DFT results

Formula  Space group  Case  Method  Remark  Result
hafnon (hafnium orthosilicate)  -  silicon vacancy defect, charge -3, spin 1/2, about Cs symmetry, nucleus: O with 1 Si at 1.62 Å and 2 Hf at 2.26 Å, 2.22 Å from the atom with the most spin  r²SCAN on HSE06 geometries  this charge is never the stable one  quadrupole coupling eQVzz/h of ¹⁷O -3.82 MHz; net spin on the atom (in its Voronoi cell) 0.086 electrons
interstitial Li in a-SiCN:H with 39 at.% H  -  midgap Fermi level  DFT-r2SCAN  not checked against measurements; the glass is a bond-switching model  most stable charge state 1 e
zinc-blende AlAs  F-43m  Ga on Al's site, neutral  DFT-r2SCAN  -  displacement of Ga from the lattice site 0.00 Å
CO adsorbed on bare cubic TaN(100), distorted  -  coverage 0.65 per nm², intact  RPBE  the same calculation in r2SCAN+rVV10 missed its lab check; the thin slab distorts; the surface is metastable, as it has a lower form; at best metastable, as a reacted form is lower in r2SCAN+rVV10; a bond of the surface opens  adsorption energy (negative if bound) -1.84 eV
*SiCl₂F → *SiClF + *Cl on the Co/Si-terminated CoSi(100) facet  -  -  harmonic transition-state theory on RPBE//rev-vdW-DF2  -  log10 of the forward rate constant in s⁻¹ (200 °C) 9.8; log10 of the forward rate constant in s⁻¹ (300 °C) 10.5; log10 of the forward rate constant in s⁻¹ (400 °C) 10.9; log10 of the backward rate constant in s⁻¹ (300 °C, per site at unit coverages) 13.1
reaction Hacac* → acac* + H* on Al-terminated RuAl(100)  -  Hacac: acetylacetone (enol), acac: acetylacetonate  harmonic transition-state theory on RPBE//rev-vdW-DF2  -  log10 of the forward rate constant in s⁻¹ (200 °C) 2.0; log10 of the forward rate constant in s⁻¹ (300 °C) 3.9; log10 of the forward rate constant in s⁻¹ (400 °C) 5.3; log10 of the backward rate constant in s⁻¹ (300 °C, per site at unit coverages) 1.0; log10 of the reaction probability per collision from the gas (300 °C) -4.3
amorphous InGaZnO_x (In/Ga/Zn molar ratio 5/1/6)  -  O atom (bonded to 2 In and 2 Zn; to 2 In and 1 Zn without the defect; 2.57 Å from the defect) at interstitial H (charge -1; as H on metal; nearest metals In at 1.9 Å, Zn at 1.9 Å, Zn at 3.0 Å, In at 3.1 Å and In at 3.3 Å)  DFT-r2SCAN  not checked against measurements; a learned potential made the glass; usually not the lowest form at this charge; without the cell's charged background, about 0.2 eV higher per unit of positive charge; with the core hole its sign may differ  initial-state O 1s binding-energy shift (relative to its element's mean in the defect-free film) -0.68 eV; initial-state O 1s binding-energy shift (relative to the same atom without the defect) 0.02 eV
O atom elimination from COI₂ upon gas-phase electron capture to leave the CI₂⁻ anion  -  -  CCSD(T)//ωB97X-D3(BJ)  not checked against measurements  thermochemical threshold energy at 0 K 5.03 eV
solid Al(C14H26N3)(Et)2 (C14H26N3 has SMILES CC(C)(C)NCc1ccc(CNC(C)(C)C)[n-]1)  -  molecular solid, P21/c, 4 f.u. per primitive cell  rev-vdW-DF2  -  mean Al-N bond length 2.016 Å; mean Al-C bond length 1.988 Å; shortest intermolecular C-H contact 2.47 Å; shortest intermolecular H-H contact 2.14 Å; shortest intermolecular C-C contact 3.59 Å; shortest intermolecular Al-C contact 4.24 Å
originally adsorbate-free (111) facet of bixbyite In₂O₃ after an uptake of 6.8 HF per nm²  -  cell area 1.78 nm²  r²SCAN+rVV10  a rebuilt layer, which a real surface needn't reach  mean Bader charge before the modification (surface In bonded to 2 F of the added atoms) 1.90 e; mean Bader charge after the modification (surface In bonded to 2 F of the added atoms) 2.02 e; mean length of the intact back bonds to O before the modification (surface In bonded to 2 F of the added atoms) 2.173 Å; mean length of the intact back bonds to O after the modification (surface In bonded to 2 F of the added atoms) 2.171 Å
NH₂- and NH-covered beta-phase Si₃N₄(0001) (6.0 and 6.0 per nm², respectively)  -  O atom (in CH3O3S, which has no bond to the surface; bonded to S; accepting an H bond from N; one of 3 alike) of reacted MeSO3H (split into CH3O3S (with no bond to the surface) and H (on N)), coverage 0.67 × 10¹⁴ cm⁻²  r²SCAN on r²SCAN+rVV10 geometries  other products may be lower  Bader charge of O (ground state) -1.37 e; Bader charge of O (with the core hole, counting its charge) -0.77 e; adsorbate's gain of Bader electrons with the core hole (which overstates the charge transfer) 0.09; range of the initial-state O 1s shifts over the like atoms (highest less lowest) 0.21 eV
ethanoic acid adsorbed on an uncovered aluminum (111) surface  -  intact molecule, surface coverage 0.91 nm^-2  r²SCAN+rVV10  some Bader basins are ill defined  net Bader charge on the adsorbate -1.67 e